First-principles data

| compound | functional | remark | Cl···H separation in the product after cleavage of this bond [Å] | Mayer bond order between the formerly bonded Cl and H atoms in the product | product Nb-Cl bond length (bond formed by the reaction) [Å] | BO_Mayer(Nb–Cl) of the new bond in the product | product Nb-H bond length (bond formed by the reaction) [Å] | BO_Mayer(Nb–H) of the new bond in the product |
|---|---|---|---|---|---|---|---|---|
| gas-phase oxidative addition NbHCp2 + HCl → NbH2Cp2Cl | ωB97X-D3(BJ) | the path may end in a higher isomer of the product | 3.77 | 0.00 | 2.50 | 0.84 | 1.69 | 0.81 |